{"formula": "bcc-Mo Σ11[1-10](332) STGB with C impurities", "case": "solute coverage of 1.07 nm⁻²", "xc": "PBEsol", "remark": "the same calculation in r2SCAN missed its lab check", "segregation energy at the most favorable segregation site, referenced to the lowest-energy bulk Mo site (negative means segregation is favorable) [eV]": -2.15}